We ran r2SCAN+rVV10 on K<sub>2</sub>NpI<sub>6</sub> in R-3 and found that its M<sub>tot</sub> (monolayer) is 3 μB per formula unit, its layer thickness between outermost atomic planes is 3.48 Å and its relaxation strain of the exfoliated layer is -0.6 %.